First-principles data

At the r2SCAN+rVV10 level, the band of the Si-H stretch of SiH bonded to four Si (one mode per cell) at the reacting site after the step SiH4(g) → SiH3* + H* (at an adatom and the nearest rest atom (bare Si and bare Si)) on clean Si(111)-2×2 with adatoms (cell covering 1.5 square nanometres) (remark: not checked against measurements; this method's intensities are noisy on Si and Ge, and weak ones by twofold or more; the product may have lower forms) shows an IR intensity per cell with the field normal to the surface of 52 km/mol.

At the PBEsol level, the band of the symmetric N-H stretch of hydrogen-bonded NH2 bonded to Si (the higher in wavenumber of 2 such; 2 modes per cell) at the reacting site after the step N-MoF5* + N2H4 → N-MoF4(NHNH2)* + HF (earlier: MoF6 binds at N-H and loses F as HF; one surface proton had also moved) on β-Si3N4(0001) (NH2: 6.0 nm⁻², NH: 6.0 nm⁻²) (cell covering 1.5 square nanometres) (remark: not checked against measurements; the product may have lower forms; rough, from few k-points) shows an in-plane IR intensity per cell (x + y) of 360 km/mol.

According to rev-vdW-DF2, the band of the umbrella of CH3 bonded to N (mixed with the antisymmetric deformation of CH3 bonded to Si; 2 modes per cell) at the reacting site after the step O-H* + SiMe2(NMe2)2 → O-SiMe2(NMe2)* + HNMe2 on α-cristobalite SiO2(101) surface with 4.9 single silanol groups per nm² (cell covering 1.6 square nanometres) (remark: not checked against measurements; the product may have lower forms) has an IR intensity per cell with the field normal to the surface of 2.7 km/mol.

At the r2SCAN+rVV10 level, the band of the N-H stretch of hydrogen-bonded NH3 bonded to Ga (the 3rd highest in wavenumber of 3 such; 3 modes per cell) on GaN(0001), with NH2 on three in four of the top Ga atoms and NH3 on the rest (1.0 nm² cell) (remark: not checked against measurements; the slab has an unscreened polarization field) shows an IR intensity per cell with the field normal to the surface of 1.6 km/mol.

At the r2SCAN+rVV10 level, the band of the Hf-Cl stretch of Cl bonded to Hf (mixed with the motion of the slab's own bonds; 2 modes per cell) at the reacting site after the step Si-H* + HfCl4 → Si-HfCl3* + HCl on (0001) face of 4H-SiC with each surface silicon capped by a single hydrogen atom (cell covering 1.0 square nanometres) (remark: not checked against measurements; the product may have lower forms; less sure, as it couples to atoms that were held) shows an IR intensity per cell with the field normal to the surface of 18 km/mol.

According to PBEsol, the band of the free O-H stretch of hydrogen-bonded OH2 bonded to Hf (3 modes per cell) on hydroxylated monoclinic HfO2(-111), with 2.3 terminal OH, 2.3 bridging OH and 2.3 H2O per nm² (1.3 nm² cell) (remark: not checked against measurements) has an IR intensity per cell with the field normal to the surface of 0.3 km/mol.

At the r2SCAN+rVV10 level, the band of the bend of GeH bonded to three Ge (2 modes per cell) at the reacting site before the step O-H* + Hf(NMe2)4 → O-Hf(NMe2)3* + HNMe2 on OH/H-terminated Ge(100)-(2×1) (one of each per dimer, all OH on the same side of the dimer row) (cell covering 1.3 square nanometres) (remark: not checked against measurements; this method's intensities are noisy on Si and Ge, and weak ones by twofold or more) shows an IR intensity per cell with the field normal to the surface of 0.4 km/mol.

At the PBEsol level, the band of the Mo-Cl stretch of Cl bonded to Mo (2 modes per cell) at the reacting site after the step O-H* + MoCl5 → O-MoCl4* + HCl on OH-terminated α-Al2O3(0001) with 15.3 bridging OH nm⁻² (cell covering 1.4 square nanometres) (remark: not checked against measurements; the product may have lower forms; less sure, as it couples to atoms that were held) shows an IR intensity per cell with the field normal to the surface of 13 km/mol.

According to PBEsol, the band of the O-H stretch of weakly hydrogen-bonded OH bonded to three La (one mode per cell) on hydroxylated hexagonal La2O3(0001) at a coverage of 10.0 OH per nm² (cell covering 1.2 square nanometres) (remark: not checked against measurements; one of several forms of this termination; rough, from few k-points) has an in-plane IR intensity per cell (x + y) of 61 km/mol.